DFT results

Formula	Case	Functional	Remark	Result
amorphous In-Zn oxide (In:Zn = 2:1)	O atom (bonded to 2 In and 2 Zn at 1.89 to 2.19 Å), defect-free, quenched sample 5	HSE06 on r2SCAN geometries	such values missed their lab check; a learned potential made the glass	¹⁷O quadrupole coupling C_Q (eQV_zz/h) 2.28 MHz
amorphous indium gallium zinc oxide with an atomic ratio of In:Ga:Zn = 5:1:6	O atom (bonded to 4 In; 3.52 Å from the defect) at interstitial H (charge -1; as H on metal; nearest metals Zn at 1.6 Å, In at 2.6 Å, Zn at 2.7 Å, Ga at 3.1 Å and Zn at 3.1 Å)	LAK on r2SCAN geometries	such values missed their lab check; a learned potential made the glass; usually not the lowest form at this charge; includes a lasting rearrangement of the glass	¹⁷O quadrupole coupling C_Q (eQV_zz/h) -2.81 MHz
amorphous indium gallium zinc oxide with an atomic ratio of In:Ga:Zn = 3:2:1	O atom (bonded to 1 In and 3 Ga; to 3 Ga without the defect; 2.56 Å from the defect) at interstitial H (charge -1; as a hydroxyl; nearest metals Ga at 2.5 Å, Ga at 2.6 Å, Ga at 2.6 Å, In at 2.8 Å and In at 2.8 Å)	HSE06 on r2SCAN geometries	such values missed their lab check; a learned potential made the glass; it may ionize in a larger cell; metals trap two of the electrons, and in HSE06 such forms are almost never as stable as charge +1; includes a lasting rearrangement of the glass	¹⁷O quadrupole coupling C_Q (eQV_zz/h) -3.39 MHz
amorphous In-Zn oxide (In:Zn = 1:2)	O atom (bonded to 2 In and 2 Zn; 3.05 Å from the defect) at interstitial H (charge +1; as a hydroxyl; nearest metals Zn at 2.3 Å, Zn at 2.4 Å, Zn at 2.6 Å, Zn at 2.6 Å and Zn at 2.6 Å)	LAK on r2SCAN geometries	such values missed their lab check; a learned potential made the glass	¹⁷O quadrupole coupling C_Q (eQV_zz/h) 5.11 MHz
amorphous Ga-Zn oxide (Ga:Zn = 1:1)	O atom (bonded to 2 Ga and 1 Zn; 2.16 Å from the defect) at interstitial H (charge +1; as a hydroxyl; nearest metals Ga at 2.4 Å, Zn at 2.6 Å, Ga at 2.7 Å, Zn at 2.9 Å and Ga at 3.1 Å)	DFT-r2SCAN	such values missed their lab check; a learned potential made the glass; the sign means little, as η is near 1	¹⁷O quadrupole coupling C_Q (eQV_zz/h) 3.01 MHz; EFG tensor asymmetry 0.92
amorphous In-Zn oxide (In:Zn = 1:1)	O atom (bonded to 2 In and 2 Zn; 3.52 Å from the defect) at interstitial H (charge +1; as a hydroxyl; nearest metals Zn at 2.3 Å, Zn at 2.3 Å, Zn at 2.6 Å, In at 2.6 Å and In at 2.8 Å)	LAK on r2SCAN geometries	such values missed their lab check; a learned potential made the glass; the sign means little, as η is near 1	¹⁷O quadrupole coupling C_Q (eQV_zz/h) 1.67 MHz
amorphous In-Ga mixed oxide with a molar In-to-Ga ratio of 1:5	O atom (bonded to 3 Ga at 1.83 to 1.90 Å), defect-free, melt-quenched sample 7	HSE06 on r2SCAN geometries	such values missed their lab check; a learned potential made the glass	¹⁷O quadrupole coupling C_Q (eQV_zz/h) 5.42 MHz
amorphous indium gallium zinc oxide with an atomic ratio of In:Ga:Zn = 1:3:2	O atom (bonded to 2 In and 2 Zn; 2.55 Å from the defect) at interstitial H (charge -1; as a hydroxyl; nearest metals Ga at 2.4 Å, Zn at 2.5 Å, In at 2.6 Å, Zn at 2.8 Å and Zn at 2.8 Å)	DFT-r2SCAN	such values missed their lab check; a learned potential made the glass; metals trap two of the electrons, and in HSE06 such forms are almost never as stable as charge +1	¹⁷O quadrupole coupling C_Q (eQV_zz/h) -1.55 MHz; EFG tensor asymmetry 0.82